TASK run on Sr2Ba2As2O (No. 139), fixed Ba2Ca2As2O cell finished: theoretical E_gap = 1.36 eV
optB88-vdW run on Zr2HfYN (No. 123), fixed ScHfZr2N cell finished: theoretical E_gap = 0.00 eV
DFT-r2SCAN run on α-IrV finished: theoretical E_gap = 0.00 eV
MS-PBEl run on GaIr2TiLa (No. 119) finished: theoretical E_gap = 0.00 eV